Formula & Space group & Case & Method & Result \\
\hline
tetragonal magnesium palladium hydride Mg$_2$PdH$_4$ & I4/mmm & - & PBEsol & density of states within about 0.2 eV of the Fermi level 0.123 states/eV per atom; shear modulus (Hill average) 42.27 GPa; Young's modulus (Hill average) 107.4 GPa; elastic constant C11 123.8 GPa; elastic constant C12 75.40 GPa; elastic constant C13 28.74 GPa \\
hexagonal titanium copper gallium carbide Ti$_4$CuGaC$_2$ & P$\bar{6}$m2 & - & optB86b-vdW & density of states within about 0.2 eV of the Fermi level 0.721 states/eV per atom \\
orthorhombic titanium vanadium ruthenium nitride TiV$_2$RuN$_2$ & Imm2 & - & LDA & density of states within about 0.2 eV of the Fermi level 0.655 states/eV per atom \\
orthorhombic Ru-Zn-Al compound Ru$_2$ZnAl$_3$ & Cmmm & - & r2SCAN-L & density of states within about 0.2 eV of the Fermi level 0.362 states/eV per atom \\
cubic Fe-Co-Pb compound FeCo$_2$Pb & Fm$\bar{3}$m & - & TM & density of states within about 0.2 eV of the Fermi level 0.726 states/eV per atom; mean Fermi velocity 2.836 10⁵ m/s; spin polarisation near the Fermi level -54.82 %; largest spin moment on one atom 3.028 μB \\
hexagonal scandium boride ScB$_2$ & P6/mmm & on the lattice of AlB2 & r²SCAN & density of states within about 0.2 eV of the Fermi level 0.245 states/eV per atom; mean Fermi velocity 6.792 10⁵ m/s \\
tetragonal iridium platinum nickel silicide IrPtNi$_2$Si$_2$ & P4mm & - & HSE06 & density of states within about 0.2 eV of the Fermi level 0.284 states/eV per atom; shear modulus (Hill average) 83.80 GPa; Young's modulus (Hill average) 226.3 GPa; elastic constant C11 311.4 GPa; elastic constant C12 225.6 GPa; elastic constant C13 198.2 GPa \\
tetragonal cadmium antimonide CdSb$_2$ & I4$_1$22 & +1.5% biaxial strain in the (110) plane & MS2 & density of states within about 0.2 eV of the Fermi level 0.102 states/eV per atom \\
orthorhombic ordered Hf$_{0.5}$Zr$_{0.5}$PtGa$_2$ & Amm2 & at 4 GPa & r2SCAN-L & density of states within about 0.2 eV of the Fermi level 0.368 states/eV per atom \\
trigonal Mo$_2$NbSe$_2$Te$_4$ & P3m1 & -4.5% biaxial strain in the (0001) plane, other dimensions held & r²SCAN & density of states within about 0.2 eV of the Fermi level 0.429 states/eV per atom \\
orthorhombic cobalt silicide CoSi & Pnma & +0.5% uniaxial strain along [010] & OFR2 & density of states within about 0.2 eV of the Fermi level 0.540 states/eV per atom; energy relative to the unstrained cell 0.101 meV/atom; uniaxial stress, positive in tension 0.706 GPa \\
CaF2-type Al$_2$Pt & - & +2.4% uniaxial strain along [111] & HSE06 & density of states within about 0.2 eV of the Fermi level 0.337 states/eV per atom; mean Fermi velocity 11.60 10⁵ m/s; energy relative to the unstrained cell 5.443 meV/atom; uniaxial stress, positive in tension 3.286 GPa \\